Computed values

When Heusler Co2FeIn [Fm-3m] is calculated with LDA, the net magnetization is 1.25 μB/atom.
We ran WC on RuNbO4 [Cmmm] and found that its net magnetization is 0.03 μB/atom.
We ran PBE+U on a sheet of MnBiSbTe<sub>4</sub> (in-plane strain: +2.4%, biaxial) and found that its net magnetization is 0.71 μB/atom.
We ran PBE on hexagonal Ca<sub>3</sub>MnAl<sub>2</sub>Si<sub>3</sub> [P6<sub>3</sub>/mmc] and found that its net magnetization is 0.00 μB/atom.
We ran r²SCAN on a sheet of nickel dichloride (NiCl<sub>2</sub>) (in-plane strain: +1.2%, biaxial) and found that its net magnetization is 0.67 μB/atom.
When tetragonal NaSbVO<sub>4</sub> [P4<sub>3</sub>22] is calculated with r²SCAN, the net magnetization is 0.00 μB/atom.
When orthorhombic Eu<sub>3</sub>Rh<sub>8</sub>C<sub>6</sub> [Fmmm] is calculated with PBE+U, the net magnetization is 1.24 μB/atom.
When monoclinic CdMnSSe [Cm] ([010]–[001] shear strain: +3.6%) is calculated with r²SCAN, the net magnetization is 0.00 μB/atom.
We ran LDA on orthorhombic RhFe [Cmmm] and found that its net magnetization is 1.47 μB/atom. Experiment gives RhFe (CsCl-type, Pm-3m) a saturation moment per atom of 1.85 μB (polycrystal, 52.0 at.% Rh; high-temperature ferromagnetic phase, extrapolated to 0 K, magnetization).
We ran LAK on monoclinic La<sub>2</sub>FeCoO<sub>6</sub> [C2/c] and found that its net magnetization is 0.50 μB/atom.
When NiAs-type manganese(II) telluride ((0001) in-plane biaxial strain of +0.8%) is calculated with WC, the net magnetization is 0.00 μB/atom.
When rhombohedral CoMo [R-3m] is calculated with PBE (remark: not the ground state), the net magnetization is 0.29 μB/atom.